Computed values

Compound	Symmetry	Case	Method	Remark	Result
Na6FeS4	P63mc	Cu substituting for Fe, 1 in 4	r2SCAN	-	total spin magnetic moment of the cell 13 μ_B; maximum site-projected spin moment 3.523 μ_B
Ag$_{2}$In	-	film with its surfaces parallel to the (001) planes, film thickness ca. 12 Å, {0001} surface in the underlying hexagonal setting, Sn substitution at the outermost In positions	r2SCAN	doubtful	work function 4.32 eV